| compound | case | functional | remark | initial-state ΔBE(O 1s) vs. the O mean in the defect-free film [eV] | initial-state O 1s core-level binding energy shift relative to the same atom in the defect-free structure [eV] |
|---|---|---|---|---|---|
| a-InGaZnO4 (cooling rate 3 K/ps) | O atom (bonded to 2 In and 1 Ga; 2.49 Å from the defect) at an O vacancy holding two H (charge +2; as one H on metal and a hydroxyl; the missing O was bonded to 3 In and 1 Zn; nearest metals In at 2.1 Å, In at 2.1 Å, In at 2.6 Å, Zn at 2.7 Å and Ga at 3.2 Å) | r2SCAN meta-GGA | not checked against measurements; a learned potential made the glass; without the cell's charged background, about 0.2 eV higher per unit of positive charge; with the core hole its sign may differ | -0.07 | 0.54 |
| a-InGaO (In:Ga = 1:1) | O atom (bonded to 3 In and 1 Ga; 3.07 Å from the defect) at an O vacancy holding two H (charge +2; as one H on metal and a hydroxyl; the missing O was bonded to 1 In and 2 Ga; nearest metals Ga at 1.8 Å, Ga at 1.9 Å, In at 2.4 Å, Ga at 3.4 Å and In at 3.8 Å) | r2SCAN meta-GGA | not checked against measurements; a learned potential made the glass; without the cell's charged background, about 0.2 eV higher per unit of positive charge; with the core hole its sign may differ | 0.08 | -0.04 |
| amorphous oxide with a metal composition of In:Ga:Zn = 2:1:1 | O atom (bonded to 3 In and 1 Zn; 3.39 Å from the defect) at interstitial H (charge +1; as a hydroxyl; nearest metals Ga at 2.3 Å, Zn at 2.5 Å, In at 2.7 Å, Ga at 2.7 Å and Zn at 2.8 Å) | r2SCAN meta-GGA | not checked against measurements; a learned potential made the glass; without the cell's charged background, about 0.2 eV higher per unit of positive charge; with the core hole its sign may differ | -0.33 | 0.09 |
| amorphous oxide with a metal composition of In:Ga:Zn = 2:2:1 | O atom (neighbours In at 2.06 Å (which has 5 O), In at 2.07 Å (5 O), In at 2.09 Å (5 O); 2.73 Å from the defect) at interstitial H (charge -1; as H on metal; nearest metals Zn at 1.6 Å, In at 2.3 Å, In at 2.6 Å, Ga at 3.4 Å and In at 3.6 Å) | r2SCAN meta-GGA | not checked against measurements; a learned potential made the glass; usually not the lowest form at this charge; without the cell's charged background, about 0.2 eV higher per unit of positive charge; with the core hole its sign may differ | -0.05 | -0.31 |
| amorphous Ga-Zn oxide (Ga:Zn = 1:1) | O atom (bonded to 1 Ga and 3 Zn; 2.91 Å from the defect) at an O vacancy (charge +2; the missing O was bonded to 2 Ga and 2 Zn; nearest metals Ga at 1.8 Å, Ga at 2.4 Å, Zn at 2.5 Å, Zn at 2.8 Å and Zn at 2.8 Å) | r2SCAN meta-GGA | not checked against measurements; a learned potential made the glass; includes a lasting rearrangement of the glass; without the cell's charged background, about 0.2 eV higher per unit of positive charge; with the core hole its sign may differ | 0.33 | 0.13 |
| amorphous oxide with a metal composition of In:Ga:Zn = 1:2:1 | O atom (bonded to 1 In and 2 Ga; 3.89 Å from the defect) at interstitial H (charge -1; as H on metal; nearest metals Zn at 1.8 Å, In at 1.9 Å, Zn at 2.8 Å, Ga at 3.0 Å and Zn at 3.2 Å) | r2SCAN meta-GGA | not checked against measurements; a learned potential made the glass; usually not the lowest form at this charge; includes a lasting rearrangement of the glass; without the cell's charged background, about 0.2 eV higher per unit of positive charge; with the core hole its sign may differ | -0.05 | -0.02 |
| amorphous In-Zn oxide (In:Zn = 1:1) | O atom (bonded to 2 In and 2 Zn; 3.61 Å from the defect) at interstitial H (charge +1; as a hydroxyl; nearest metals Zn at 2.2 Å, Zn at 2.3 Å, In at 2.4 Å, Zn at 2.8 Å and In at 2.9 Å) | r2SCAN meta-GGA | not checked against measurements; a learned potential made the glass; without the cell's charged background, about 0.2 eV higher per unit of positive charge; with the core hole its sign may differ | 0.32 | 0.25 |
| amorphous In-Ga-Zn oxide (In:Ga:Zn = 3:2:1) | O atom (bonded to 1 In, 1 Ga and 1 Zn; 2.28 Å from the defect) at interstitial H (charge -1; as a hydroxyl; nearest metals Zn at 2.6 Å, Ga at 2.6 Å, In at 2.8 Å, Ga at 2.9 Å and Zn at 3.3 Å) | r2SCAN meta-GGA | not checked against measurements; a learned potential made the glass; metals trap two of the electrons, and in HSE06 such forms are almost never as stable as charge +1; includes a lasting rearrangement of the glass; without the cell's charged background, about 0.2 eV higher per unit of positive charge; with the core hole its sign may differ | -0.50 | 0.15 |